We ran r²SCAN on the cubic PrPt4In (100) surface in F-43m and found that its work function Φ is 3.27 eV. When the rhombohedral V3Ru4Si (11-20) surface in R-3m is calculated with r²SCAN, the work function Φ is 4.64 eV. We ran r²SCAN on the B2 YAg (211) surface and found that its work function Φ is 3.14 eV. When the orthorhombic Nd2SiS (111) surface in Cmcm is calculated with r2SCAN+rVV10, the work function Φ is 2.86 eV.